First-principles data

Task: estimate the transition-state theory on r2SCAN+rVV10 result for the reaction Si2H6(g) → SiH3* + SiH3* (dissociative adsorption; the two halves go to facing atoms of two dimer rows) at whichever two nearby dimer atoms give the lowest path (bare Si and bare Si) on biaxially strained (−3.0%) clean Si(001)-(2×1) (cell cross-section 2.22 nm² parallel to the surface) (remark: this method missed its lab check on barriers; a state with two lone dangling bonds may have a lower, spin-polarized form).
Answer: log k (base 10, s⁻¹) referenced to the adsorbed state, T = 800 °C 9.7 and log k (base 10, s⁻¹) referenced to the adsorbed state, T = 1000 °C 10.1

Q: What does detailed balance with unit sticking on optB88-vdW//rev-vdW-DF2 give for Cl atom adsorbed on the Mo(321) surface (remark: the same calculation in rev-vdW-DF2 missed its lab check on binding energies)?
A: The base-10 logarithm of the desorption rate constant in s⁻¹ at 200 °C is -35.0, the base-10 logarithm of the desorption rate constant in s⁻¹ at 300 °C is -26.4 and the base-10 logarithm of the desorption rate constant in s⁻¹ at 400 °C is -20.4.